Computed values

Task: estimate the r2SCAN on r2SCAN+rVV10 geometries result for a Si atom (in I3Si; bonded to 3 I, and to O of the surface) of reacted SiI4 (split into I3Si (on Hf and O) and I (on Hf)) on bare monoclinic HfO2(-111) (coverage 0.76 per nm²) (remark: other products may be lower).
Answer: Q_Bader of Si (ground state) 2.35 e, atoms-in-molecules (AIM) charge on Si with the core vacancy present and its charge counted 1.23 e and Bader electron gain ΔN of the adsorbate in response to core ionization (overestimates the transferred charge) 0.30

Task: estimate the DFT (LDA) result for polar orthorhombic (Pca21) Hf0.5Zr0.5O2 with Y on 6.25% of the cation sites and Ta on 6.25% of the cation sites ((001) film at -2% biaxial strain, one quasi-random Hf14Zr14Y2Ta2O64 cell, uniform polarization reversal with the polar and spacer layers swapping roles) (remark: not checked against measurements).
Answer: ferroelectric switching barrier 47.5 meV per formula unit, energy difference between the reversed and initial states at fixed dopant positions -2.2 meV per formula unit and ½ΔP on switching, c-axis component 61.1 μC cm⁻²

Task: estimate the LAK on r2SCAN geometries result for an O atom (bonded to 4 Zn; 3.37 Å from the defect) at an O vacancy (charge 0; the missing O was bonded to 1 In and 3 Zn; nearest metals Zn at 1.7 Å, Zn at 1.9 Å, Zn at 2.0 Å, In at 2.6 Å and Zn at 3.1 Å) in amorphous In-Zn oxide (In:Zn = 1:5) (remark: such values missed their lab check; a learned potential made the glass; it may ionize in a larger cell).
Answer: oxygen-17 quadrupolar coupling C_Q -2.63 MHz

Q: What does ωB97M-V/SMD//B3LYP-D4 with 12 explicit outer waters and a learned potential's vibrations give for the aqueous conversion of [Hf(C6H4O2)2(H2O)3] (pentagonal bipyramidal, singlet, ligand bound by 4 phenolic O) to [Hf(C6H4O2)2(H2O)4] (square antiprismatic, singlet, ligand bound by 4 phenolic O) (balanced by liquid water; ligand, in any protonation state: catecholate) (remark: not checked against measurements; unsure by about 10 kJ/mol)?
A: The ΔG⦵ at 25 °C is 17.0 kJ/mol.

Task: estimate the r2SCAN on r2SCAN+rVV10 geometries result for a surface O atom (bonded to 5 Mg, and to Al of the adsorbate; 0.3 Å above the adsorbate-free surface's top heavy atom) beside intact adsorbed AlEt3 on bare MgO(100) (coverage 0.71 per nm²).
Answer: Q_Bader of O (ground state) -1.72 e and atoms-in-molecules (AIM) charge on O with the core vacancy present and its charge counted -0.99 e

Task: estimate the DFT-r2SCAN result for a Si dangling bond (backed by two C and one N) with Al in place of the Si near the interface of nitrided SiO2 on 4H-SiC(11-20) (0.7 Å into the 4H-SiC from interface 2) (remark: one site in one model; one charge is only metastable; the same calculation in HSE06 missed its lab check).
Answer: E_t − E_v (+1/0), 4H-SiC -1.89 eV and E_t − E_v (0/-1), 4H-SiC 2.70 eV

Task: estimate the r2SCAN molecular dynamics result for one impact of a neutral 25 eV Xe atom on p(2×2)-reconstructed clean Si(100) with buckled dimers (incident along the normal, on a line that passes 1.79 Å from Si at the top and 0.84 Å from Si 1.4 Å below the top, slab at 0 K, depths below the host's highest atom, negative above it) (remark: one trajectory, not a mean).
Answer: projectile d_NN (t = 64.5 fs) 2.25 angstrom, projectile d_NN (t = 70.3 fs) 2.26 angstrom, projectile d_NN (t = 223.3 fs) 2.86 angstrom, projectile d_NN (t = 433.3 fs) 2.99 angstrom, projectile d_NN (t = 601.3 fs) 3.40 angstrom and projectile d_NN (t = 787.3 fs) 4.29 angstrom

Task: estimate the DFT-PBEsol result for layered hexagonal (held flat) AlN with Si on 6.25% of the cation sites and compensating vacancies on 2.08% of the cation sites (clamped to the wurtzite phase's (0001) plane at +1% biaxial strain, one quasi-random Al44Si3N48 cell) (remark: not checked against measurements).
Answer: energy relative to the wurtzite film 302.1 meV per formula unit

Q: What does ωB97M-V/SMD//B3LYP-D4 give for the first transition state for Al–Sb bond cleavage in AlCl2(H2O)-SbH2 (AlSb cluster model) by HF in water (3 further explicit waters, etchant at 1 mol/L, a path on which the metal first binds the new group; at this point: Al-F forms and H transfer)?
A: The Al-Sb WBO (bond to leaving group) is 0.89, the IAO partial charge of the central Al is 0.91 e, the IAO charge on the leaving Sb is -0.04 e and the bond order (Wiberg) of the nascent Al–F bond is 0.16.

Task: estimate the LAK on r2SCAN geometries result for R3m-structured InGaZnO4 with 4.9×10²⁰ W atoms per cubic centimeter in place of 4% of its Zn atoms (crystal with Ga and Zn in separate layers, periodic array of neutral dopants, at the undoped r2SCAN lattice, site symmetry 3m, no spin-orbit coupling) (remark: not checked against measurements).
Answer: shift of the valence band maximum on doping, referenced to the host atomic cores -0.027 eV, retained spectral weight at the valence band maximum (VBM) 82 %, W contribution to the valence band maximum 0.1 %, minority-spin VBM minus majority-spin VBM 0.001 eV, doping-induced conduction band edge shift (aligned at the host cores) -0.028 eV and band-unfolding weight of the CBM state 99 %

Task: estimate the rev-vdW-DF2 result for Si3H8* on Si-terminated NiSi2(111) precovered by CO* at 7.8 nm⁻² (1.15 nm² cell) (remark: the surface itself rearranges; the layer rearranges into a lower form than its reference; an adsorbed state may be short-lived; the layer has a lower arrangement that the search missed; the layer is metastable).
Answer: maximum Si-H bond length within the adsorbate 1.51 angstrom and Si–Si bond distance in the adsorbate 2.35 angstrom

Q: What does r2SCAN-D4//ωB97X-D3(BJ) give for the gas-phase ligand exchange Co(Me-amd)2 + SiH2Cl2 → Co(Me-amd)Cl + SiH2ClN(C(CH3)(NCH3))(CH3) (Me-amd: N,N'-dimethylacetamidinate) (remark: not checked against measurements; DFT didn't confirm the whole path)?
A: The quartet-path TS enthalpy at 298 K, elementary step 2 of 2, from separated reactants is -34.5 kJ/mol.

Q: What does ωB97M-V/SMD//B3LYP-D4 give for transition state 2 of the aqueous-phase Cd(OH)(H2O)2-SeH + HCl reaction (Cd–Se scission, cluster model of CdSe) (3 further explicit waters, etchant at 1 mol/L, its parts already together, a path on which the metal first binds the new group; at this point: Cd-Se breaks)?
A: The Cd-Se WBO (bond to leaving group) is 0.04, the IAO partial charge of the central Cd is 1.53 e and the IAO charge on the leaving Se is -0.83 e.

Q: What does r2SCAN+rVV10 give for an unsupported (110) nanosheet of 16 cation layers taken from cubic rock-salt GaN (Fm-3m) (bare) (remark: not checked against measurements; the film's outer layers changed phase)?
A: The excess stress per surface in the direction of the 2.98 Å cell edge (positive values tensile) is -20.66 N/m, the half the slab's total excess 2D stress perpendicular to the 2.98 Å lattice vector (tensile positive) is -11.88 N/m and the absolute excess shear stress per surface along the 2.98 Å lattice vector is 2.23 N/m.

Q: What does optB88-vdW//rev-vdW-DF2 give for the reaction Rh(hfac)(CO)2* → Rh(CO)2* + hfac* on Rh(111) precovered with 10.2 Si per nm² (1.57 nm² cell, hfac: hexafluoroacetylacetonate) (remark: the same calculation in rev-vdW-DF2 missed its lab check on clean surfaces' barriers)?
A: The transition-state energy referenced to the vapour-phase reactant is -2.87 eV.

Q: What does r2SCAN on HSE06 geometries give for the (Al_{Si} + Ti_{Si}) complex in beta-Si3N4 (charge 0, spin 1/2, about C1 symmetry, nucleus: Al with 4 N at 1.81 to 1.90 Å, part of the defect, 1.9 Å from the atom with the most spin) (remark: the isotropic part lacks core polarization)?
A: The isotropic hyperfine parameter a for ²⁷Al is -18.1 MHz and the ²⁷Al anisotropic hyperfine constant b (A∥ = a + 2b) is 0.34 MHz.

Task: estimate the B2GP-PLYP-D3(BJ)//ωB97X-D3(BJ) result for the gas-phase dissociative ionization e⁻ + CrCp(CO)2(NO) → Cr(CO)2(NO)⁺ + Cp + 2 e⁻ (remark: not checked against measurements; the double hybrid and the other functionals disagree; a ground state's spin is unsure).
Answer: 0 K thermochemical limit for the reaction 13.38 eV

Task: estimate the PBE0-D3(BJ) on r2SCAN+rVV10 geometries result for the reaction As-Se + NH3 → As-NH2 + H-Se of one molecule with one As-Se bond in As2Se3 with an amorphous structure (mean over 3 typical bonds) (remark: barely checked against measurements; a learned potential made the glass; probably about 0.2 eV too low, to judge by coupled cluster on molecules; at some sites the attacked bond doesn't fully break; a higher saddle may lie on the way; at some sites a higher saddle may lie on the way).
Answer: TS energy (relative to the isolated molecule and bare glass) 1.35 eV

Q: What does vdW-DF2 give for CoCp2 adsorbed on bare TiN(111), ending in Ti (coverage 1.08 per nm², intact) (remark: the same calculation in r2SCAN+rVV10 missed its lab check; partly dissociated, with a bond stretched by over 18%)?
A: The binding energy to the surface (negative if bound) is -4.29 eV.

Q: What does RPBE ΔSCF on r2SCAN+rVV10 geometries give for an O atom (bonded to 3 Co of the surface) of reacted SOCl2 (split into S (on Co), O (on Co) and 2 × Cl (on Co)) on bare Co(0001) (coverage 1.19 per nm²) (remark: not checked against measurements; other products may be lower)?
A: The ΔBE(O 1s) vs. O bonded to S in SOCl2(g) (adsorbate-free surface work function Φ added) is -4.79 eV.

Task: estimate the ωB97M-V//ωB97X-D3(BJ) result for the gas-phase protonolysis AlH(CH3)2 + (CH3)3CNH2 → AlH((CH3)3CNH)(CH3) + CH4 (remark: this method missed its lab check on activation energies).
Answer: 298 K activation enthalpy for the singlet channel measured from the separated-reactant asymptote 12.6 kJ/mol

Task: estimate the PBEsol (partly with r2SCAN force constants) + T-matrix and Boltzmann transport result for the Gd_{Ga} defect in rhombohedral ZnInGaO4 in R3m, no. 160 (ordered model, neutral, 1e20 defects/cm³, averaged over directions) (remark: the same calculation in r2SCAN missed its lab check; the real, disordered material conducts heat much less well).
Answer: k_L (T = 200 K) 29.3 W/(m·K), k_L (T = 400 K) 13.4 W/(m·K) and k_L (T = 600 K) 8.87 W/(m·K)

Task: estimate the transition-state theory with Eckart tunneling on r2SCAN-D4//ωB97X-D3(BJ) (ωB97X-V for some structures) result for the bimolecular gas-phase exchange reaction Ni(CH2CHCH2)2 + SiH3N(CH3)2 → Ni(CH2CHCH2)(N(CH3)2) + SiH3CH2CHCH2 (remark: not checked against measurements; another path may be far faster).
Answer: log₁₀ of the second-order rate constant (cm³ molecule⁻¹ s⁻¹) in the infinite-pressure limit at 100 °C -33.5, log₁₀ of the second-order rate constant (cm³ molecule⁻¹ s⁻¹) in the infinite-pressure limit at 200 °C -29.9, log₁₀ of the second-order rate constant (cm³ molecule⁻¹ s⁻¹) in the infinite-pressure limit at 300 °C -27.5 and log₁₀ of the second-order rate constant (cm³ molecule⁻¹ s⁻¹) in the infinite-pressure limit at 400 °C -25.8

Task: estimate the HSE06 ΔSCF on r2SCAN+rVV10 geometries result for a C atom (in C6H10; bonded to 3 H and C; one of 2 alike) of reacted 3-hexyne (turned into C7H13 (with CH3 from the slab, on Si)) on amorphous SiO2 with 2.1 OSiMe3 and 2.1 OH per nm² (coverage 0.69 per nm²) (remark: its lab check passed, but had no case like this; one small patch, and a learned potential made the glass; the surface is metastable, as it has a lower form; other products may be lower).
Answer: C 1s core-level binding energy (CLBE, from the surface's pre-adsorption vacuum level, aligned to one measured peak) 289.54 eV

Q: What does PBEsol on rescaled r2SCAN geometries give for brittle cleavage on a (111) plane containing an interstitial boron layer in cubic Al in Fm-3m, no. 225 (3.63 B per nm² or 1 per 4 primitive cells of the plane, neutral cell, cut between atomic planes 2.30 Å apart) (remark: not checked against measurements)?
A: The change in the work of rigid separation from the pure host value, per boron atom is 1.05 eV, the peak cohesive stress in unrelaxed cleavage, approximated by the stress at r2SCAN's peak-stress opening is 16.1 GPa and the relative shift of the maximum traction from the pure-crystal value, estimated at the opening of maximum traction in r2SCAN is 32.7 %.

Q: What does PBEsol ΔSCF on r2SCAN+rVV10 geometries give for a C atom (bonded to H and 2 C, and to Ir of the surface; C-C 1.48 to 1.51 Å, C-surface Ir 2.10 Å; one of 2 alike) of intact adsorbed (1,3-cyclohexadiene)(methylcyclopentadienyl)iridium on adsorbate-free Ir(111) (coverage 0.98 per nm²) (remark: not checked against measurements; partly dissociated, with a bond stretched by over 18%)?
A: The core-level C 1s binding-energy shift (relative to C bonded to H, 2 C and Ir in gaseous Ir(MeCp)(chd), C-C 1.42 to 1.43 Å, C-Ir 2.27 Å, after adding the adsorbate-free surface's work function) is -0.79 eV.

Task: estimate the LAK on r2SCAN geometries result for an O atom (bonded to 4 Zn; 2.82 Å from the defect) at interstitial H (charge -1; as a hydroxyl; nearest metals Zn at 2.3 Å, Zn at 2.4 Å, Zn at 2.4 Å, In at 2.7 Å and Zn at 2.8 Å) in a-In-Zn-O (cation ratio In:Zn = 1:3) (remark: such values missed their lab check; a learned potential made the glass; it may ionize in a larger cell; metals trap two of the electrons, and in HSE06 such forms are almost never as stable as charge +1; includes a lasting rearrangement of the glass).
Answer: oxygen-17 quadrupolar coupling C_Q 1.10 MHz

Task: estimate the DFT-PBEsol result for the band of the rock of CH3 bonded to N (the lower in wavenumber of 2 such; 3 modes per cell) at the reacting site after the step SiMe3(NMe2) → SiMe3* + NMe2* on bare InAs(110) (1.6 nm² cell) (remark: the product may have lower forms).
Answer: harmonic vibrational frequency (intensity-weighted average) 1070 1/cm

Task: estimate the DFT-r2SCAN result for a Ga atom (bonded to 4 O; 3.57 Å from the defect) at an O vacancy holding one H (charge +1; as H on metal; the missing O was bonded to 3 Ga and 1 Zn; nearest metals Ga at 1.7 Å, Ga at 2.1 Å, Ga at 2.3 Å, Zn at 2.8 Å and Ga at 3.5 Å) in a-Ga-Zn-O (cation ratio Ga:Zn = 5:1) (remark: such values missed their lab check; a learned potential made the glass).
Answer: ⁷¹Ga quadrupole coupling constant (C_Q) -14.0 MHz and EFG asymmetry parameter η 0.59

Task: estimate the DFT-r2SCAN result for tetragonal TaAl3 in I4/mmm, no. 139 (D022 structure, under a constant hydrostatic tension of 2 GPa, in tension along [001], other stresses relaxed, stress and strain counted from the hydrostatic state).
Answer: strain perpendicular to both the pulling direction and [100] at 1% axial extension -0.1 %, strain perpendicular to both the pulling direction and [100] at 2.5% axial extension -0.3 %, strain perpendicular to both the pulling direction and [100] at 5% axial extension -0.6 %, strain perpendicular to both the pulling direction and [100] at 7.5% axial extension -0.8 %, strain perpendicular to both the pulling direction and [100] at 10% axial extension -1.0 % and strain perpendicular to both the pulling direction and [100] at 12.5% axial extension -1.1 %

Q: What does DD-PBE0 give for O interstitial in amorphous Ga-Zn-O (Ga:Zn = 1:1) (at a site where it rests at charge 0 as a peroxide ion, with O bonded to Zn at 1.96 Å, Zn at 2.07 Å, and O bonded to Zn at 2.03 Å, Zn at 2.16 Å, Zn at 2.19 Å, Zn at 2.42 Å) (remark: a learned potential made the glass; not checked against measurements, and a related check on crystals missed; a single hole may be bound too weakly; one site in one model; may include the glass's own relaxation; a lower form of another sort isn't counted)?
A: The (−1/0) acceptor level below the conduction band is 1.50 eV, the (−2/−1) double acceptor level below the conduction band is 2.67 eV, the (−1/0) acceptor level above the valence band is 2.54 eV and the (−2/−1) double acceptor level above the valence band is 1.37 eV.

Task: estimate the r2SCAN+rVV10 with PBEsol's Born charges and ε∞ result for SrTiO3 in the perovskite structure with 1 Ba and 1 Hf substituting for Sr and Ti, respectively, per 8 f.u. (one quasi-random cell, stress-free, space group R3, pseudocubic axes a ≤ b ≤ c, single domain at 0 K and fixed strain) (remark: this method missed its lab check; seems to include a switch that may be irreversible; the cell is polar, so this may be a frozen ferroelectric's response; omits the quantum motion that keeps real SrTiO3 non-polar).
Answer: dielectric constant along c between fields of ±1 MV/cm 224, induced dipole moment per unit volume at 1 MV/cm along +c or −c, whichever is dielectrically stiffer 6.35 μC cm⁻², dielectric energy density at 1 MV/cm along the stiffer of the ±c directions 2.88 J/cm³, field-induced polarisation along c at 1 MV/cm, softer sense 33.05 μC cm⁻² and stored energy density W at E = 1 MV/cm (E ∥ c, softer sense) 6.23 J/cm³